Calculated properties

Formula	Space group	Method	Enthalpy of formation [eV per atom]
MgVGe	No. 129	r2SCAN+D3(BJ)-ATM	-0.31
Mg2In2IBr3Cl2	No. 69	HSE06	-1.29